Task: estimate the unimolecular rate theory on CCSD(T)//PBE0-D3(BJ) result for gaseous CH2C(OH)CHCO (10 Pa in 100 Pa of N2) (remark: the same calculation in ωB97M-V missed its lab check on main-group rates; faster routes may be missing; the fastest channel needs a change of spin, so may be far slower; a species has a lower, rearranged form).
Answer: upper bound on the total one-step unimolecular decomposition rate constant, as log10(k/s⁻¹), at 100 °C -20.2, upper bound on the total one-step unimolecular decomposition rate constant, as log10(k/s⁻¹), at 200 °C -12.1, upper bound on the total one-step unimolecular decomposition rate constant, as log10(k/s⁻¹), at 300 °C -6.8, upper bound on the total one-step unimolecular decomposition rate constant, as log10(k/s⁻¹), at 400 °C -3.3 and temperature at which the upper bound on the total single-step unimolecular decomposition rate constant reaches 0.01 s⁻¹ 450 °C

Task: estimate the unimolecular rate theory on PBE0-D3(BJ) result for gaseous CH3CH(CH3)NCCH2 (10 Pa in 100 Pa of N2) (remark: the same calculation in ωB97M-V missed its lab check on main-group rates; faster routes may be missing).
Answer: upper bound on the total one-step unimolecular decomposition rate constant, as log10(k/s⁻¹), at 100 °C -11.3, upper bound on the total one-step unimolecular decomposition rate constant, as log10(k/s⁻¹), at 200 °C -4.8, upper bound on the total one-step unimolecular decomposition rate constant, as log10(k/s⁻¹), at 300 °C -0.8, upper bound on the total one-step unimolecular decomposition rate constant, as log10(k/s⁻¹), at 400 °C 1.7 and temperature at which the upper bound on the total single-step unimolecular decomposition rate constant reaches 0.01 s⁻¹ 265 °C

Q: What does unimolecular rate theory on ωB97M-V//PBE0-D3(BJ) give for gaseous dmbd (10 Pa in 100 Pa of N2, dmbd: 2,3-dimethylbutadiene) (remark: this method missed its lab check on main-group rates; faster routes may be missing)?
A: The upper bound on the total one-step unimolecular decomposition rate constant, as log10(k/s⁻¹), at 100 °C is -33.3, the upper bound on the total one-step unimolecular decomposition rate constant, as log10(k/s⁻¹), at 200 °C is -22.0, the upper bound on the total one-step unimolecular decomposition rate constant, as log10(k/s⁻¹), at 300 °C is -14.6, the upper bound on the total one-step unimolecular decomposition rate constant, as log10(k/s⁻¹), at 400 °C is -9.4 and the temperature at which the upper bound on the total single-step unimolecular decomposition rate constant reaches 0.01 s⁻¹ is 625 °C.

Q: What does unimolecular rate theory on r2SCAN-D4//PBE0-D3(BJ) give for gaseous Mo(N(CH3)2)4 (10 Pa in 100 Pa N<sub>2</sub>) (remark: the same calculation in ωB97M-V missed its lab check on main-group rates)?
A: The upper bound on the total one-step unimolecular decomposition rate constant, as log10(k/s⁻¹), at 100 °C is 0.8, the upper bound on the total one-step unimolecular decomposition rate constant, as log10(k/s⁻¹), at 200 °C is 4.9, the upper bound on the total one-step unimolecular decomposition rate constant, as log10(k/s⁻¹), at 300 °C is 6.6, the upper bound on the total one-step unimolecular decomposition rate constant, as log10(k/s⁻¹), at 400 °C is 6.8 and the temperature at which the upper bound on the total single-step unimolecular decomposition rate constant reaches 0.01 s⁻¹ is 55 °C.

Task: estimate the unimolecular rate theory on CCSD(T)//PBE0-D3(BJ) result for gaseous Ru(dmpd)2 (10 Pa in 100 Pa of N2, dmpd: 2,4-dimethylpentadienyl) (remark: the same calculation in ωB97M-V missed its lab check on main-group rates).
Answer: upper bound on the total one-step unimolecular decomposition rate constant, as log10(k/s⁻¹), at 100 °C -36.6, upper bound on the total one-step unimolecular decomposition rate constant, as log10(k/s⁻¹), at 200 °C -24.2, upper bound on the total one-step unimolecular decomposition rate constant, as log10(k/s⁻¹), at 300 °C -16.2, upper bound on the total one-step unimolecular decomposition rate constant, as log10(k/s⁻¹), at 400 °C -10.5 and temperature at which the upper bound on the total single-step unimolecular decomposition rate constant reaches 0.01 s⁻¹ 660 °C

Q: What does unimolecular rate theory on ωB97M-V//PBE0-D3(BJ) give for gaseous CpH (10 Pa in 100 Pa N<sub>2</sub>) (remark: this method missed its lab check on main-group rates; faster routes may be missing)?
A: The upper bound on the total one-step unimolecular decomposition rate constant, as log10(k/s⁻¹), at 100 °C is -30.6, the upper bound on the total one-step unimolecular decomposition rate constant, as log10(k/s⁻¹), at 200 °C is -20.5, the upper bound on the total one-step unimolecular decomposition rate constant, as log10(k/s⁻¹), at 300 °C is -13.9, the upper bound on the total one-step unimolecular decomposition rate constant, as log10(k/s⁻¹), at 400 °C is -9.3 and the temperature at which the upper bound on the total single-step unimolecular decomposition rate constant reaches 0.01 s⁻¹ is 655 °C.

Task: estimate the unimolecular rate theory on ωB97M-V//PBE0-D3(BJ) result for gaseous AlBr (10 Pa in 100 Pa N<sub>2</sub>) (remark: this method missed its lab check on main-group rates).
Answer: upper bound on the total one-step unimolecular decomposition rate constant, as log10(k/s⁻¹), at 100 °C -54.1, upper bound on the total one-step unimolecular decomposition rate constant, as log10(k/s⁻¹), at 200 °C -41.2, upper bound on the total one-step unimolecular decomposition rate constant, as log10(k/s⁻¹), at 300 °C -32.9 and upper bound on the total one-step unimolecular decomposition rate constant, as log10(k/s⁻¹), at 400 °C -27.0

Q: What does unimolecular rate theory on ωB97M(2)//PBE0-D3(BJ) give for gaseous Ru(cymene)(chd) (10 Pa in 100 Pa of N2, chd: 1,3-cyclohexadiene, cymene: p-cymene) (remark: the same calculation in ωB97M-V missed its lab check on main-group rates; faster routes may be missing)?
A: The upper bound on the total one-step unimolecular decomposition rate constant, as log10(k/s⁻¹), at 100 °C is -27.7, the upper bound on the total one-step unimolecular decomposition rate constant, as log10(k/s⁻¹), at 200 °C is -17.7, the upper bound on the total one-step unimolecular decomposition rate constant, as log10(k/s⁻¹), at 300 °C is -11.2, the upper bound on the total one-step unimolecular decomposition rate constant, as log10(k/s⁻¹), at 400 °C is -6.6 and the temperature at which the upper bound on the total single-step unimolecular decomposition rate constant reaches 0.01 s⁻¹ is 545 °C.

Q: What does unimolecular rate theory on PBE0-D3(BJ) give for gaseous C2H2 (10 Pa in 100 Pa of N2) (remark: the same calculation in ωB97M-V missed its lab check on main-group rates; faster routes may be missing)?
A: The upper bound on the total one-step unimolecular decomposition rate constant, as log10(k/s⁻¹), at 100 °C is -63.4, the upper bound on the total one-step unimolecular decomposition rate constant, as log10(k/s⁻¹), at 200 °C is -47.3, the upper bound on the total one-step unimolecular decomposition rate constant, as log10(k/s⁻¹), at 300 °C is -36.9 and the upper bound on the total one-step unimolecular decomposition rate constant, as log10(k/s⁻¹), at 400 °C is -29.5.

Q: What does unimolecular rate theory on PBE0-D3(BJ) give for gaseous SiCl2F2 (10 Pa in 100 Pa N<sub>2</sub>) (remark: the same calculation in ωB97M-V missed its lab check on main-group rates)?
A: The upper bound on the total one-step unimolecular decomposition rate constant, as log10(k/s⁻¹), at 100 °C is -48.3, the upper bound on the total one-step unimolecular decomposition rate constant, as log10(k/s⁻¹), at 200 °C is -34.8, the upper bound on the total one-step unimolecular decomposition rate constant, as log10(k/s⁻¹), at 300 °C is -26.1 and the upper bound on the total one-step unimolecular decomposition rate constant, as log10(k/s⁻¹), at 400 °C is -20.1.

Task: estimate the unimolecular rate theory on PBE0-D3(BJ) result for gaseous SiBrI3 (10 Pa in 100 Pa N<sub>2</sub>) (remark: the same calculation in ωB97M-V missed its lab check on main-group rates).
Answer: upper bound on the total one-step unimolecular decomposition rate constant, as log10(k/s⁻¹), at 100 °C -20.8, upper bound on the total one-step unimolecular decomposition rate constant, as log10(k/s⁻¹), at 200 °C -13.5, upper bound on the total one-step unimolecular decomposition rate constant, as log10(k/s⁻¹), at 300 °C -8.9, upper bound on the total one-step unimolecular decomposition rate constant, as log10(k/s⁻¹), at 400 °C -5.7 and temperature at which the upper bound on the total single-step unimolecular decomposition rate constant reaches 0.01 s⁻¹ 580 °C

Q: What does unimolecular rate theory on ωB97M-V//PBE0-D3(BJ) give for gaseous CoCl2 (10 Pa in 100 Pa of N2) (remark: this method missed its lab check on main-group rates; faster routes may be missing)?
A: The upper bound on the total one-step unimolecular decomposition rate constant, as log10(k/s⁻¹), at 100 °C is -48.6, the upper bound on the total one-step unimolecular decomposition rate constant, as log10(k/s⁻¹), at 200 °C is -34.8, the upper bound on the total one-step unimolecular decomposition rate constant, as log10(k/s⁻¹), at 300 °C is -26.0 and the upper bound on the total one-step unimolecular decomposition rate constant, as log10(k/s⁻¹), at 400 °C is -20.5.

Task: estimate the unimolecular rate theory on ωB97M(2)//PBE0-D3(BJ) result for gaseous Ru(CH3)Cp(CO)2 (10 Pa in 100 Pa of N2) (remark: the same calculation in ωB97M-V missed its lab check on main-group rates).
Answer: upper bound on the total one-step unimolecular decomposition rate constant, as log10(k/s⁻¹), at 100 °C -11.0, upper bound on the total one-step unimolecular decomposition rate constant, as log10(k/s⁻¹), at 200 °C -4.8, upper bound on the total one-step unimolecular decomposition rate constant, as log10(k/s⁻¹), at 300 °C -0.7, upper bound on the total one-step unimolecular decomposition rate constant, as log10(k/s⁻¹), at 400 °C 2.2 and temperature at which the upper bound on the total single-step unimolecular decomposition rate constant reaches 0.01 s⁻¹ 265 °C

Task: estimate the unimolecular rate theory on ωB97M-V//PBE0-D3(BJ) result for gaseous W((CH3)3CN)2(N(CH3)2)2 (10 Pa in 100 Pa N<sub>2</sub>) (remark: this method missed its lab check on main-group rates).
Answer: upper bound on the total one-step unimolecular decomposition rate constant, as log10(k/s⁻¹), at 100 °C -17.2, upper bound on the total one-step unimolecular decomposition rate constant, as log10(k/s⁻¹), at 200 °C -10.3, upper bound on the total one-step unimolecular decomposition rate constant, as log10(k/s⁻¹), at 300 °C -5.3, upper bound on the total one-step unimolecular decomposition rate constant, as log10(k/s⁻¹), at 400 °C -1.9 and temperature at which the upper bound on the total single-step unimolecular decomposition rate constant reaches 0.01 s⁻¹ 395 °C

Q: What does unimolecular rate theory on ωB97M-V//PBE0-D3(BJ) give for gaseous H2O2 (10 Pa in 100 Pa of N2) (remark: this method missed its lab check on main-group rates; faster routes may be missing)?
A: The upper bound on the total one-step unimolecular decomposition rate constant, as log10(k/s⁻¹), at 100 °C is -17.8, the upper bound on the total one-step unimolecular decomposition rate constant, as log10(k/s⁻¹), at 200 °C is -11.9, the upper bound on the total one-step unimolecular decomposition rate constant, as log10(k/s⁻¹), at 300 °C is -8.1, the upper bound on the total one-step unimolecular decomposition rate constant, as log10(k/s⁻¹), at 400 °C is -5.5 and the temperature at which the upper bound on the total single-step unimolecular decomposition rate constant reaches 0.01 s⁻¹ is 605 °C.

Task: estimate the unimolecular rate theory on CCSD(T)//PBE0-D3(BJ) result for gaseous WCl3 (10 Pa in 100 Pa of N2) (remark: the same calculation in ωB97M-V missed its lab check on main-group rates; a ground state's spin is unsure).
Answer: upper bound on the total one-step unimolecular decomposition rate constant, as log10(k/s⁻¹), at 100 °C -44.2, upper bound on the total one-step unimolecular decomposition rate constant, as log10(k/s⁻¹), at 200 °C -32.2, upper bound on the total one-step unimolecular decomposition rate constant, as log10(k/s⁻¹), at 300 °C -24.4 and upper bound on the total one-step unimolecular decomposition rate constant, as log10(k/s⁻¹), at 400 °C -19.0

Task: estimate the unimolecular rate theory on ωB97M(2)//PBE0-D3(BJ) result for gaseous RuI3 (10 Pa in 100 Pa N<sub>2</sub>) (remark: the same calculation in ωB97M-V missed its lab check on main-group rates; spin-orbit coupling is treated only roughly).
Answer: upper bound on the total one-step unimolecular decomposition rate constant, as log10(k/s⁻¹), at 100 °C -10.8, upper bound on the total one-step unimolecular decomposition rate constant, as log10(k/s⁻¹), at 200 °C -6.2, upper bound on the total one-step unimolecular decomposition rate constant, as log10(k/s⁻¹), at 300 °C -3.3, upper bound on the total one-step unimolecular decomposition rate constant, as log10(k/s⁻¹), at 400 °C -1.3 and temperature at which the upper bound on the total single-step unimolecular decomposition rate constant reaches 0.01 s⁻¹ 360 °C

Q: What does unimolecular rate theory on ωB97M-V//PBE0-D3(BJ) give for gaseous WOBr (10 Pa in 100 Pa N<sub>2</sub>) (remark: this method missed its lab check on main-group rates; spin-orbit coupling is treated only roughly; a ground state's spin is unsure)?
A: The upper bound on the total one-step unimolecular decomposition rate constant, as log10(k/s⁻¹), at 100 °C is -40.5, the upper bound on the total one-step unimolecular decomposition rate constant, as log10(k/s⁻¹), at 200 °C is -30.0, the upper bound on the total one-step unimolecular decomposition rate constant, as log10(k/s⁻¹), at 300 °C is -23.1 and the upper bound on the total one-step unimolecular decomposition rate constant, as log10(k/s⁻¹), at 400 °C is -18.4.

Task: estimate the unimolecular rate theory on PBE0-D3(BJ) result for gaseous Al(CH2CHCH2)(CH3)2 (10 Pa in 100 Pa N<sub>2</sub>) (remark: the same calculation in ωB97M-V missed its lab check on main-group rates).
Answer: upper bound on the total one-step unimolecular decomposition rate constant, as log10(k/s⁻¹), at 100 °C -12.9, upper bound on the total one-step unimolecular decomposition rate constant, as log10(k/s⁻¹), at 200 °C -7.4, upper bound on the total one-step unimolecular decomposition rate constant, as log10(k/s⁻¹), at 300 °C -3.8, upper bound on the total one-step unimolecular decomposition rate constant, as log10(k/s⁻¹), at 400 °C -1.2 and temperature at which the upper bound on the total single-step unimolecular decomposition rate constant reaches 0.01 s⁻¹ 365 °C

Task: estimate the unimolecular rate theory on PBE0-D3(BJ) result for gaseous Ir(acac)(CO)2 (10 Pa in 100 Pa of N2, acac: acetylacetonate) (remark: the same calculation in ωB97M-V missed its lab check on main-group rates).
Answer: upper bound on the total one-step unimolecular decomposition rate constant, as log10(k/s⁻¹), at 100 °C -23.8, upper bound on the total one-step unimolecular decomposition rate constant, as log10(k/s⁻¹), at 200 °C -14.8, upper bound on the total one-step unimolecular decomposition rate constant, as log10(k/s⁻¹), at 300 °C -9.0, upper bound on the total one-step unimolecular decomposition rate constant, as log10(k/s⁻¹), at 400 °C -5.0 and temperature at which the upper bound on the total single-step unimolecular decomposition rate constant reaches 0.01 s⁻¹ 500 °C

Task: estimate the unimolecular rate theory on CCSD(T)//PBE0-D3(BJ) result for gaseous SiH3OCH(CH2N(CH3)2)(CH3) (10 Pa in 100 Pa N<sub>2</sub>) (remark: the same calculation in ωB97M-V missed its lab check on main-group rates; faster routes may be missing).
Answer: upper bound on the total one-step unimolecular decomposition rate constant, as log10(k/s⁻¹), at 100 °C -23.4, upper bound on the total one-step unimolecular decomposition rate constant, as log10(k/s⁻¹), at 200 °C -15.2, upper bound on the total one-step unimolecular decomposition rate constant, as log10(k/s⁻¹), at 300 °C -9.0, upper bound on the total one-step unimolecular decomposition rate constant, as log10(k/s⁻¹), at 400 °C -4.4 and temperature at which the upper bound on the total single-step unimolecular decomposition rate constant reaches 0.01 s⁻¹ 470 °C

Task: estimate the unimolecular rate theory on CCSD(T)//PBE0-D3(BJ) result for gaseous WF4 (10 Pa in 100 Pa N<sub>2</sub>) (remark: the same calculation in ωB97M-V missed its lab check on main-group rates; the fastest channel needs a change of spin, so may be far slower).
Answer: upper bound on the total one-step unimolecular decomposition rate constant, as log10(k/s⁻¹), at 100 °C -55.8, upper bound on the total one-step unimolecular decomposition rate constant, as log10(k/s⁻¹), at 200 °C -40.5, upper bound on the total one-step unimolecular decomposition rate constant, as log10(k/s⁻¹), at 300 °C -30.7 and upper bound on the total one-step unimolecular decomposition rate constant, as log10(k/s⁻¹), at 400 °C -23.9

Q: What does unimolecular rate theory on ωB97M(2)//PBE0-D3(BJ) give for gaseous NO (10 Pa in 100 Pa N<sub>2</sub>) (remark: the same calculation in ωB97M-V missed its lab check on main-group rates)?
A: The upper bound on the total one-step unimolecular decomposition rate constant, as log10(k/s⁻¹), at 100 °C is -80.0, the upper bound on the total one-step unimolecular decomposition rate constant, as log10(k/s⁻¹), at 200 °C is -61.6, the upper bound on the total one-step unimolecular decomposition rate constant, as log10(k/s⁻¹), at 300 °C is -49.7 and the upper bound on the total one-step unimolecular decomposition rate constant, as log10(k/s⁻¹), at 400 °C is -41.3.

Task: estimate the unimolecular rate theory on PBE0-D3(BJ) result for gaseous CH3NHCH2CH2N(CH3)CH3 (10 Pa in 100 Pa of N2) (remark: the same calculation in ωB97M-V missed its lab check on main-group rates).
Answer: upper bound on the total one-step unimolecular decomposition rate constant, as log10(k/s⁻¹), at 100 °C -19.1, upper bound on the total one-step unimolecular decomposition rate constant, as log10(k/s⁻¹), at 200 °C -10.6, upper bound on the total one-step unimolecular decomposition rate constant, as log10(k/s⁻¹), at 300 °C -5.1, upper bound on the total one-step unimolecular decomposition rate constant, as log10(k/s⁻¹), at 400 °C -1.3 and temperature at which the upper bound on the total single-step unimolecular decomposition rate constant reaches 0.01 s⁻¹ 380 °C